gaseous Al(OMe)2, name: dimethoxoaluminium by ωB97M-V//ωB97X-D3(BJ) (remark: not checked against measurements) → ionisation energy (vertical) 7.96 eV, adiabatic ionisation energy 6.71 eV, vertical electron affinity EA_v 1.15 eV, EA_adiab 1.59 eV, VDE of the anion 1.93 eV
gaseous AlCl3(OH2), name: aquatrichloroaluminium by ωB97M-V//ωB97X-D3(BJ) (remark: not checked against measurements) → ionisation energy (vertical) 11.18 eV, adiabatic ionisation energy 10.39 eV, vertical electron affinity EA_v 0.13 eV, adiabatic electron affinity for forming the anion as weakly bound fragments 0.83 eV, VDE of the anion (dissociated into weakly bound fragments) 6.49 eV